Si-rich a-SiN:H with 13 at.% H (Si52N56H16 model), reaction Si-Si + NH3 → Si-NH2 + H-Si of one molecule with one Si-Si bond, at one 2.36 Å bond picked as typical, with the attacked Si bonded to 1 H, 2 N and 1 Si, and the leaving Si to 3 N and 1 Si at angles of 104°, 107° and 116° to the bond, at the transition state; r2SCAN+rVV10 (remark: the glass is a bond-switching model); Bader charge of the attacked Si: 3.02 e; Bader charge of the leaving Si: 2.00 e; Bader charge of the molecule's N: -1.60 e; Bader charge of the transferred H: 0.26 e
hydrogenated amorphous silicon carbonitride (SiCN:H) with 21% H (modelled as Si46N32C26H28), reaction Si-C + HCl → Si-Cl + H-C of one molecule with one Si-C bond, at one 1.96 Å bond picked for a low transition state and as typical, with the attacked Si bonded to 2 N and 2 C, and the leaving C to 1 H and 3 Si at angles of 106°, 114° and 120° to the bond, at the transition state; r2SCAN+rVV10 (remark: the glass is a bond-switching model); Bader charge of the attacked Si: 2.84 e; Bader charge of the leaving C: -1.73 e; Bader charge of the molecule's Cl: -0.64 e; Bader charge of the transferred H: 0.25 e
OSG (SiCOH) with a Si-CH2-Si to Si-O-Si ratio of 1:3 (Si32C16O48H32 cell), reaction Si-C + HBr → Si-Br + H-C of one molecule with one Si-C bond, at one 1.87 Å bond picked for a low product, with the attacked Si bonded to 2 O and 2 C, and the leaving C to 2 H and 2 Si at angles of 103°, 114° and 116° to the bond, at the transition state; r2SCAN+rVV10 (remark: the glass is a bond-switching model; other bonds change too); Bader charge of the attacked Si: 2.91 e; Bader charge of the leaving C: -1.31 e; Bader charge of the molecule's Br: -0.70 e; Bader charge of the transferred H: 0.57 e
amorphous SiOₓ with x = 1.5 (modelled as Si44O66), reaction Si-O + H2 → Si-H + H-O of one molecule with one Si-O bond, at one 1.6 Å bond picked as typical, with the attacked Si bonded to 4 O, and the leaving O to 2 Si at an angle of 156° to the bond, at the transition state; r2SCAN+rVV10 (remark: the glass is a bond-switching model; the attacked bond doesn't fully break; a higher saddle may lie on the way); Bader charge of the attacked Si: 3.22 e; Bader charge of the leaving O: -1.54 e; Bader charge of the molecule's attacking H: -0.61 e; Bader charge of the transferred H: 0.57 e
a-Hf2Si2O5N2, reaction Si-N + HCl → Si-Cl + H-N of one molecule with one Si-N bond, with the molecule beside the bond before reaction, for one typical 1.72 Å Si–N bond, attacked Si bonded to 2 O and 2 N, leaving N to 3 Si at 109° and 128° to the bond; r2SCAN+rVV10 (remark: a learned potential made the glass; other bonds change too); Bader charge of the attacked Si: 3.14 e; Bader charge of the leaving N: -2.30 e; Bader charge of the molecule's Cl: -0.35 e; Bader charge of the transferred H: 0.31 e
Si40O70 model of amorphous SiOₓ with x = 1.75, reaction Si-O + HBr → Si-Br + H-O of one molecule with one Si-O bond, at one 1.63 Å bond picked for a low transition state, with the attacked Si bonded to 3 O and 1 Si, and the leaving O to 2 Si at an angle of 129° to the bond, before the molecule comes; r2SCAN+rVV10 (remark: the glass is a bond-switching model); Bader charge of the attacked Si: 2.47 e; Bader charge of the leaving O: -1.62 e
amorphous Si4O5N2, reaction Si-N + HCl → Si-Cl + H-N of one molecule with one Si-N bond, at one 1.62 Å bond picked for a low transition state, with the attacked Si bonded to 4 N, and the leaving N to 2 Si at an angle of 142° to the bond, with the molecule beside it, before it reacts; r2SCAN+rVV10 (remark: a learned potential made the glass); Bader charge of the attacked Si: 3.09 e; Bader charge of the leaving N: -2.23 e; Bader charge of the molecule's Cl: -0.38 e; Bader charge of the transferred H: 0.37 e
amorphous CaMgSi2O6, reaction Si-O + NH3 → Si-NH2 + H-O of one molecule with one Si-O bond, at one 1.7 Å bond picked for a low transition state, with the attacked Si bonded to 5 O, and the leaving O to 2 Si at an angle of 126° to the bond, with the molecule beside it, before it reacts; r2SCAN+rVV10 (remark: a learned potential made the glass; other bonds change too); Bader charge of the attacked Si: 3.25 e; Bader charge of the leaving O: -1.62 e; Bader charge of the molecule's N: -1.40 e; Bader charge of the transferred H: 0.42 e
densified a-SiO2, reaction Si-O + H2 → Si-H + H-O of one molecule with one Si-O bond, with the unreacted molecule near a typical 1.63 Å bond between the Si to be attacked (4 O neighbors) and the leaving O (2 Si neighbors, bond angle 131°); r2SCAN+rVV10 (remark: the glass is a bond-switching model); Bader charge of the attacked Si: 3.26 e; Bader charge of the leaving O: -1.63 e; Bader charge of the molecule's attacking H: 0.00 e; Bader charge of the transferred H: 0.00 e
methyl-terminated OSG (SiCOH) with Me/Si = 1.0 (Si22C22O33H66 cell), reaction Si-O + CH3OH → Si-OCH3 + H-O of one molecule with one Si-O bond, selected typical bond: 1.62 Å, target Si coordination: 3 O and 1 C, leaving O coordination: 2 Si, bond angle at that O: 132°, reported for the transition state; r2SCAN+rVV10 (remark: the glass is a bond-switching model); Bader charge of the attacked Si: 3.16 e; Bader charge of the leaving O: -1.55 e; Bader charge of the molecule's O: -1.34 e; Bader charge of the transferred H: 0.65 e
phosphosilicate glass with one P to eight Si (modelled as Si32P4O74), reaction Si-O + H2S → Si-SH + H-O of one molecule with one Si-O bond, at one 1.62 Å bond picked for a low transition state, with the attacked Si bonded to 4 O, and the leaving O to 2 Si at an angle of 132° to the bond, in the product; r2SCAN+rVV10 (remark: the glass is a bond-switching model); Bader charge of the attacked Si: 3.11 e; Bader charge of the leaving O: -1.44 e; Bader charge of the molecule's S: -0.73 e; Bader charge of the transferred H: 0.64 e